According to r2SCAN, Rh_W in a-W2N (averaged over sites) (remark: not checked against measurements; a learned potential made the glass) has an energy of substitution with Rh and W chemical potentials taken from the bulk elements of -0.43 eV.
At the RPBE on rescaled rev-vdW-DF2 geometries level, O in place of one Ni atom 2.1 Å below the Al/Ni-terminated NiAl(110) surface (O relaxes off the site) (remark: the same calculation in rev-vdW-DF2 missed its lab check on pure metals; metastable, as the impurity lies lower away from the site) shows a formation energy of substitutional O from gaseous H2O, yielding H2 gas and ferromagnetic bulk Ni of 1.66 eV and a segregation energy E_seg with respect to the same type of site at a depth of 4.2 Å (negative if this site is favoured) of -0.05 eV.
At the BEEF-vdW on rescaled rev-vdW-DF2 geometries level, Si-terminated NbSi2(10-12) with one Nb atom 1.2 Å below the surface replaced by C (off-site relaxation of C) (remark: the same calculation in rev-vdW-DF2 missed its lab check on pure metals; metastable, as the impurity lies over 1 eV lower away from the site) shows a C-on-Nb formation energy E_form (chemical potentials: gas-phase CH4 − 2 H2 for C, elemental solid for Nb) of 5.85 eV and a segregation energy E_seg with respect to the same type of site at a depth of 4.1 Å (negative if this site is favoured) of -1.25 eV.
According to RPBE on rescaled rev-vdW-DF2 geometries, the tetragonal MoSi2(110) surface (Mo/Si-terminated) containing one Al-on-Si point defect at a depth of 2.3 Å (remark: the same calculation in rev-vdW-DF2 missed its lab check on pure metals) has an E_sub (Al replacing Si, solid Al and Si as references) of 0.23 eV and a segregation energy E_seg with respect to the same type of site at a depth of 4.5 Å (negative if this site is favoured) of 0.06 eV.